{"compound": "FePd₉Ga₂", "space_group": "P4/mmm", "method": "r2SCAN", "field gradient Vzz (Fe) [×10²¹ V/m²]": 0.08, "field gradient's asymmetry (Fe)": 0.00, "field gradient Vzz (Ga) [×10²¹ V/m²]": -0.06, "field gradient's asymmetry (Ga)": 0.00, "quadrupole coupling size (Ga) [MHz]": 0.253, "highest NQR line (Ga) [MHz]": 0.126}